When the gas-phase insertion reaction of SiCl₂ with RuCl₂(CO)₃ giving Ru(SiCl₃)Cl(CO)₃ is calculated with ωB97X-D3(BJ), the separation in the product of the ruthenium and chlorine atoms whose bond was cleaved is 3.62 Å, the Ru-Cl Mayer BO (cleaved bond, product) is 0.04, the product Ru-Si bond length (bond formed by the reaction) is 2.28 Å, the Mayer bond order of the new Ru-Si bond in the product is 1.09, the product Si-Cl bond length (bond formed by the reaction) is 2.05 Å and the Mayer bond order of the new Si-Cl bond in the product is 1.18.